Calculated properties

amorphous indium gallium zinc oxide with an atomic ratio of In:Ga:Zn = 5:1:3, Ga atom (bonded to 4 O; 2.61 Å from the defect) at an O vacancy holding two H (charge 0; as two H on metals; the missing O was bonded to 3 In and 1 Ga; nearest metals Ga at 1.9 Å, In at 2.3 Å, In at 2.3 Å, In at 2.4 Å and In at 3.5 Å) | HSE06 on r2SCAN geometries (remark: such values missed their lab check; a learned potential made the glass) | ⁷¹Ga quadrupolar coupling constant C_Q: 15.8 MHz
dual cation-doped m-ZrO2 (P21/c) with Al on 12.5% and Ge on 6.25% of cation sites and charge-compensating vacancies on 3.12% of O sites, zero pressure, one Zr26Al4Ge2O62 SQS | PBEsol (remark: not checked against measurements) | smallest of the three pseudocubic lattice parameters: 5.092 Å | second-longest pseudocubic lattice parameter: 5.119 Å | longest pseudocubic lattice parameter: 5.282 Å
substitution step from [WO3(OH)]⁻ to [WO2(C6H6O7)(OH)]⁻ in water (C6H8O7 consumed, H2O released), ligand, in any protonation state: citrate | r2SCAN-D4/SMD//B3LYP-D4 with 12 explicit outer waters (remark: not checked against measurements, and ωB97M-V/SMD's mean absolute error on binding constants is 1.8 log units) | log10 equilibrium constant (25 °C): 8.8
hexagonal cadmium selenide, interstitial fluorine (F_i), atoms exchanged with reservoirs of the pure elements | rev-vdW-DF2 with HSE06 band edges (remark: a lower state may be missing; not checked against measurements) | formation energy with the Fermi level at midgap: -1.97 eV | thermodynamically stable charge state at EF = E_VBM + Eg/2: -1 e
second intermediate in the aqueous cleavage of the Si-O bond of Si(OH)2F-OSiH3 (a cluster model of SiO2) by acid hydrolysis with H3O⁺, 2 further explicit waters, etchant at 1 mol/L, associative path; at this point: adduct | B3LYP-D4/C-PCM | d(Si–O) for the bond to the leaving group: 1.913 Å
α-Al2O3 (R-3c), F on O's site next to Ge on Al's site, charge 0, atom: F with 3 Al at 1.79 to 2.08 Å, 1 O at 2.26 Å and 1 Ge at 2.33 Å, part of the defect | HSE06 ΔSCF on r2SCAN geometries (remark: such values missed their lab check, which had only other elements) | F 1s BE shift referenced to the fluorine-on-oxygen defect with charge +1: -1.30 eV
amorphous indium-zinc oxide (1:3 In:Zn), O atom (bonded to 1 In and 3 Zn; 1.89 Å from the defect) at an O vacancy (charge +2; the missing O was bonded to 1 In and 3 Zn; nearest metals Zn at 2.0 Å, Zn at 2.3 Å, In at 2.6 Å, Zn at 2.7 Å and Zn at 3.3 Å) | r2SCAN (remark: not checked against measurements; a learned potential made the glass; without the cell's charged background, about 0.2 eV higher per unit of positive charge; with the core hole its sign may differ) | O 1s binding energy shift in the initial-state approximation, relative to the O mean in the pristine film: 0.31 eV | initial-state O 1s core-level shift (CLS) from the same atom's binding energy in the pristine structure: 0.11 eV
gaseous Mg(OMe), name: methoxomagnesium | r2SCAN-D4//ωB97X-D3(BJ) (remark: not checked against measurements) | vertical ionisation energy (VIE): 7.51 eV | adiabatic ionization energy (AIE): 7.45 eV | electron affinity at the fixed neutral geometry: 0.98 eV | adiabatic electron affinity: 1.08 eV | anion vertical detachment energy: 1.11 eV
one C atom replacing N in the TiN(111)/o-Hf0.5Zr0.5O2/TiN(111) structure with 5.6 added O per nm², electrode site coordinated to 6 Ti, 1.1 Å in from interface 1, density per area 6.3×10¹³ cm⁻² | HSE06 (remark: one site in one model; run without spin; not checked against measurements) | energy of formation with respect to graphite and isolated N2 molecules, with the Fermi level set by the electrode: 1.28 eV
CoCl2(10-14) surface with one added formula unit of CoCl2, reaction Co(CH3)2* → Co(CH3)2(g) at the added Co atom (originally bonded to 4 Cl), periodic surface cell, 1.49 nm² in area | HSE06-D3(BJ)//r2SCAN+rVV10 (remark: not checked against measurements; another spin state is close in energy) | energy change on desorption of the etch product: 0.74 eV
nitrogen-on-oxygen substitutional defect in InGaZnO4 (amorphous, 3 K/ps cooling), Fermi level at the conduction band edge, reference states ½N2 and ½O2, oxygen site with original nearest neighbors Zn (1.98 Å) and In (2.15, 2.17, 2.19 Å) | HISS (remark: a learned potential made the glass; not checked against measurements, and a related check on crystals missed; one site in one model) | formation energy in charge state +1: 6.93 eV | formation energy in charge state -1: 4.02 eV
SiH3(NMe2) adsorbed on β-Si3N4(0001) with 6.0 OH and 6.0 NH per nm², coverage 0.67 per nm², intact | r2SCAN+rVV10 (remark: not checked against measurements; the surface is metastable, as it has a lower form) | adsorption energy (negative if bound): -0.68 eV
H scission step SiHOC(CH3)(CHC(CH3)(O))* → SiOC(CH3)(CHC(CH3)(O))* + H* on the Co/Si termination of CoSi(100) | harmonic transition-state theory on r2SCAN+rVV10//rev-vdW-DF2 (remark: the same calculation in rev-vdW-DF2 missed its lab check on barriers; the slab's lower magnetic state isn't used) | log10 of the forward rate coefficient in s⁻¹ at 200 °C: 8.7 | log10 of the forward rate coefficient in s⁻¹ at 300 °C: 9.6 | log10 of the forward rate coefficient in s⁻¹ at 400 °C: 10.2 | log10 of the reverse reaction rate per site in s⁻¹ at unit coverages and 300 °C: 11.9
calcium–manganese neutral-atom pair in isolation, lowest electronic state found, relative to the separated-atom limit | scalar-relativistic LDA (remark: not checked against measurements) | pair potential V(r) at r = 0.5 Å: 955.2 eV | pair potential V(r) at r = 0.6 Å: 526.9 eV | pair potential V(r) at r = 0.7 Å: 284.2 eV | pair potential V(r) at r = 0.8 Å: 162.5 eV | pair potential V(r) at r = 0.9 Å: 99.12 eV | pair potential V(r) at r = 1 Å: 61.43 eV
reaction RuH(CO)2⁺(g) → RuH(CO)(g) + CO⁺(g) | ωB97M-V//ωB97X-D3(BJ) (remark: not checked against measurements) | dissociation energy D_0: 8.41 eV
hydrogen-covered Si(001)-(2×1) surface, apart from the reaction site, with one arsenic atom in the nearest equivalent top-layer site that has no bond to the reaction site, reaction Cl* + H* → HCl(g) (recombinative desorption) at neighbouring atoms of two dimers in one row (Si-Cl and Si-H), no H on As, 2.36 nm² surface cell | transition-state theory on r2SCAN+rVV10 (remark: this method missed its lab check on barriers; the products lie above the transition state) | log10 of the rate constant in s⁻¹ at 400 °C: -8.1 | log10 of the rate constant in s⁻¹ at 600 °C: -3.0 | log10 of the rate constant in s⁻¹ at 800 °C: 0.1 | log10 of the rate constant in s⁻¹ at 1000 °C: 2.3
Sn on Ti's site in amorphous Ti42C17N41, mean over sites | PBEsol on r2SCAN geometries (remark: not checked against measurements; a learned potential made the glass) | substitutional formation energy referenced to bulk Sn and bulk Ti: 5.36 eV
non-crystalline SiCN hydrogenated to 39 at.% H (cell formula Si36N22C28H54), one HCl molecule, bottleneck of a single cell, ring of 13 Si + 10 C + 3 N, center 1.73 Å from nearest unperturbed host atom, min. contact H–H 1.98 Å | transition-state theory on r2SCAN+rVV10 (remark: not checked against measurements; the glass is a bond-switching model; may hold only below about 10^4 Pa; for the intact gas, which may also react with the glass; uncertain by an order of magnitude or more; a real film may be far more permeable) | log10 permeability coefficient (mol m⁻¹ s⁻¹ Pa⁻¹) for that cell at 25 °C, dilute gas: -27.4
an isolated pair of neutral Ti and Lu atoms, lowest electronic state found | scalar-relativistic r2SCAN | ΔE from the lowest to the next-lowest electronic configuration found at R = 1.6 Å: 0.11 eV | ΔE from the lowest to the next-lowest electronic configuration found at R = 1.8 Å: 0.04 eV | ΔE from the lowest to the next-lowest electronic configuration found at R = 2 Å: 0.05 eV | ΔE from the lowest to the next-lowest electronic configuration found at R = 2.2 Å: 0.32 eV
the gas-phase dissociative electron attachment e⁻ + CHF2CH2 → CHF2 + CH2⁻, parent molecule: 2,2-difluoroethyl radical | CCSD(T)//ωB97X-D3(BJ) (remark: not checked against measurements) | thermochemical threshold at 0 K: 3.73 eV
reaction Rh(CH2CHCHCH2)* + O* → Rh(CH2CHCCH2)* + OH* on the Rh(111) surface | r2SCAN+rVV10//rev-vdW-DF2 (remark: the same calculation in rev-vdW-DF2 missed its lab check; the slab's lower magnetic state isn't used) | barrier height from the separately adsorbed reactants: 1.44 eV
Al8Mo3 (C2/m), Al on Mo's site, site of multiplicity 4 and symmetry m, cell with β = 101° | PBEsol + dilute-defect thermodynamics with r2SCAN vibrations (remark: not checked against measurements) | log10 of the equilibrium defect site fraction (per lattice site) at 400 °C, on-stoichiometry: -12.4 | log10 of the equilibrium defect concentration per lattice site at 400 °C with 0.2 at.% excess Al: -2.7 | log10 of the equilibrium defect concentration per lattice site at 400 °C with 0.2 at.% excess Mo: -21.7
diffusion of the Al vacancy along the Σ9 (221)[1-10] symmetric tilt grain boundary in CsCl-type NiAl | PBEsol (remark: not checked against measurements) | migration barrier along [1-10]: 1.40 eV | migration barrier along [11-4]: 1.66 eV | lowest-direction migration energy relative to bulk: -0.50 eV | migration barrier in the easiest direction minus the bulk's, plus the segregation energy: -0.78 eV
gaseous CHF2CH2⁺, singlet, rearranged, cation of: 2,2-difluoroethyl radical | ωB97X-D3(BJ) | internuclear separation R(C–C): 1.450 Å | C-H distance (min.): 1.090 Å | C-F distance (min.): 1.250 Å